When Ti2VAuN [P4/mmm] is calculated with r²SCAN (remark: With all its spins parallel, the crystal lies 97 meV per spin above this order in r2SCAN, which is far more than in the model. So its spins don't follow the model, and none of these values can be relied on), the Neel temperature is 439 K, the magnetic ordering temperature in the mean-field approximation is 625 K, the asymptotic Curie temperature is 440 K, the total magnon bandwidth W_mag is 161 meV, the largest spin-wave velocity is 19 km/s and the lowest spin-wave speed c_min is 14 km/s.
When V4Ge2CN [P-3m1] is calculated with r²SCAN (remark: The state that began with all its spins parallel has lost its moments, and lies 13 meV per spin above this order in r2SCAN, which is far less than parallel spins do in the model. So its spins don't follow the model, and none of these values can be relied on), the Neel temperature is 238 K, the asymptotic Curie temperature is -585 K, the total magnon bandwidth W_mag is 186 meV and the largest spin-wave velocity is 68 km/s.
We ran r²SCAN on KMnAs [P4/nmm] and found that its Neel temperature is 320 K and its largest spin-wave velocity is 33 km/s.
We ran r²SCAN on Ti2CuAu [P4/mmm] and found that its Neel temperature is 164 K, its magnetic ordering temperature in the mean-field approximation is 326 K and its asymptotic Curie temperature is 289 K.